Computed values

## monoclinic ScNi5Ga7 in C2, #5, neutral V_Ni defect (next to 6 Ga and 4 Ni), 26-atom supercell, elemental reference states
MACE-MPA-0 (machine-learned potential) results
E_f: 1.24 eV

## Na4FeO3 in Cc, neutral O vacancy (site 1 of 3), 32-atom cell
DFT-PBEsol results
maximum host-atom displacement: 0.436 Å

## Ag3Al in C2/m
r2SCAN+SOC results
DOS within ~0.2 eV of EF: 0.259 states/eV per atom

## hexagonal Y2PtSi3 in P6/mmm, #191, Hf_Y defect (next to 12 Si), site fraction 1/8
optB88-vdW results
remark: doubtful: it includes the strain energy of another functional's geometry
energy of substitution: 1.51 eV

## Cu3Sn in Pm-3m
DFT-HSE06 results
DOS within ~0.2 eV of EF: 0.225 states/eV per atom
Fermi-surface average of vF: 13.51 10⁵ m/s

## monoclinic Pb6Se5 in C2/m, #12, Bi_Pb defect (site 2 of 2), site fraction 1/18
vdW-DF-cx results
remark: doubtful: the cells may differ in a second way, such as a distortion that only some of them made, so their differences needn't come from the stated change
DOS within ~0.4 eV of EF: 0.246 states/eV per atom

## ZrPdSb in Pnma, (001) surface, 4.0 Å film
PET-OMAD-S (machine-learned potential) results
surface energy: 1.42 J/m²

## L12 CrNi3 in Pm-3m, #221
WC results
DOS within ~0.4 eV of EF: 1.264 states/eV per atom
near-EF spin polarization: 63.38 %
largest local spin magnetic moment μ_spin: 2.058 μ_B

## Ni2Zr2Ge3 in P21/m, Mn substituting for Ni, 1 in 8
DFT-r2SCAN results
energy of substitution: 1.05 eV

## tetragonal RbMg4P2As in P4/mmm, #123, neutral V_Mg defect, 32-atom simulation cell
DD-RSH-CAM results
calculated widest DOS gap near the Fermi level EF: 0.820 eV
calculated occupied-unoccupied gap: 0.000 eV
total magnetic moment per cell: 2 μ_B
largest local spin magnetic moment μ_spin: 0.461 μ_B

## monoclinic Ga4Al3As6Sb in Cm, #8
DFT-HSE06 results
calculated widest DOS gap near the Fermi level EF: 0.760 eV
calculated occupied-unoccupied gap: 0.760 eV

## YPt3As in I4mm, (100) surface, 8.0 Å film
HISS results
calculated bandgap energy: 0.00 eV

## orthorhombic PtAgF4 in Fmmm, #69, Cd_Ag defect, site fraction 1/4
DFT-r2SCAN results
DOS within ~0.4 eV of EF: 0.916 states/eV per atom

## trigonal Y3PBi2 in P-3m1, #164, (10-10) surface, slab thickness = 3.6 Å
DFT-PBEsol results
surface energy: 1.22 J/m²

## triclinic Ca3LaPt8 in P1, #1, neutral V_Ca defect (next to 3 Ca, 1 La and 12 Pt), 36-atom simulation cell
DFT-r2SCAN results
DOS within ~0.4 eV of EF: 0.550 states/eV per atom

## tetragonal SrMoNiP2 in I-4m2, #119, (100) surface, slab thickness = 5.8 Å
PBEsol+DMFT results
highest long-lived on-site d-electron moment in the paramagnetic (PM) phase: 0.368 μ_B
max. instantaneous d moment: 1.811 μ_B
effective mass enhancement: 1.231